Calculated properties

With r2SCAN meta-GGA, we obtain for Mg2PbHg4Te7 (R3m) (remark: doubtful: the gap is so narrow that the bands may be inverted) an electron effective mass m* of 0.06 m_0.
With TM, we obtain for BiTlF₆ (R-3) an electron effective mass m* of 0.68 m_0.
With rev-vdW-DF2, we obtain for TiSeHBr (R3m) an electron effective mass m* of 1.15 m_0.
Calculations on ordered MgPbP₁.₅As₀.₅ (C2) with DFT-LDA (remark: doubtful: the gap is so narrow that the bands may be inverted) yield an electron effective mass m* of 0.04 m_0.
With rVV10, we obtain for fcc Ar (Fm-3m) (+1.6% biaxial strain in the (111) plane, other dimensions held) an electron effective mass m* of 0.54 m_0. Experiment gives unstrained Ar (solid, Fm-3m) an electron mass of 0.45 m_e (from Wannier series of methyl iodide impurity, impurity absorption spectra).
With EV93, we obtain for CdAl₂O₄ (P2₁/m) an electron effective mass m* of 0.38 m_0.
Calculations on Cu₂CdSiSe₄ (Pmn2₁) with DFT (PBEsol) yield an electron effective mass m* of 0.07 m_0.
With DFT (PBEsol), we obtain for half-Heusler TiNiGe (F-43m) (+2.4% uniaxial strain along [111]) an electron effective mass m* of 0.89 m_0.